{"compound": "amorphous MoO3 with 4.1 OH per nm² (a model of molybdenum's native oxide), carrying the product of Ru(PhEt)(Et-chd) → Ru(PhEt)* + Et-chd", "system": "H2 adsorbed, supercell area of 1.46 nm²", "method": "r2SCAN+rVV10", "remark": "a structure isn't fully relaxed; includes a rearrangement of the surface; its electronic state is in doubt; one patch of a glass that a learned potential made; the precursor's own reaction is doubtful", "shortest hydrogen–ruthenium distance, from the molecule to the surface [Å]": 1.69, "adsorption-induced strain of the molecule's most stretched H–H bond [%]": 16, "adsorbate net charge from Bader analysis [e]": 0.08}
{"compound": "pristine Ru(0001)", "system": "H2 adsorbed on a full inhibitor layer of (diethylamino)trimethylsilane (bound by SiMe3(NEt2) → SiC7H18N* + ½ H2; 1.9 per nm²), supercell area of 1.57 nm²", "method": "r2SCAN+rVV10", "remark": "includes a rearrangement of the surface; the adsorbed molecule has a nearly broken bond", "shortest hydrogen–ruthenium distance, from the molecule to the surface [Å]": 1.68, "adsorption-induced strain of the molecule's most stretched H–H bond [%]": 33, "adsorbate net charge from Bader analysis [e]": -0.12}
{"compound": "Cu2O(100) with 5.6 bridging OH per nm² (a model of copper's native oxide), carrying the product of O-H* + Ru(acac)2(CO)2 → O-Ru(acac)(CO)2* + Hacac", "system": "H2 adsorbed, supercell area of 1.43 nm²", "method": "r2SCAN+rVV10", "remark": "the precursor's own reaction is doubtful; the reference surface relaxed to a lower form", "shortest hydrogen–ruthenium distance, from the molecule to the surface [Å]": 1.74, "adsorption-induced strain of the molecule's most stretched H–H bond [%]": 14, "adsorbate net charge from Bader analysis [e]": 0.04}
{"compound": "amorphous Ta2O5 with 4.7 OH per nm², carrying the product of O-H* + RuCp2 → O-Ru(C5H5)* + CpH", "system": "H2 adsorbed, 1.27 nm² cell", "method": "r2SCAN+rVV10", "remark": "a bond of the adsorbed molecule is much longer than in the gas; one patch of a glass that a learned potential made; the reference surface relaxed to a lower form; the slab has a lower form", "shortest hydrogen–ruthenium distance, from the molecule to the surface [Å]": 1.70, "adsorption-induced strain of the molecule's most stretched H–H bond [%]": 21, "adsorbate net charge from Bader analysis [e]": -0.08}
{"compound": "amorphous Al2O3 with 7.2 OH per nm², carrying the product of O-H* + Ru(acac)2(CO)2 → O-Ru(acac)(CO)2* + Hacac", "system": "H2 adsorbed, supercell area of 2.22 nm²", "method": "r2SCAN+rVV10", "remark": "one patch of a glass that a learned potential made; the slab has a lower form", "shortest hydrogen–ruthenium distance, from the molecule to the surface [Å]": 1.77, "adsorption-induced strain of the molecule's most stretched H–H bond [%]": 13, "adsorbate net charge from Bader analysis [e]": 0.03}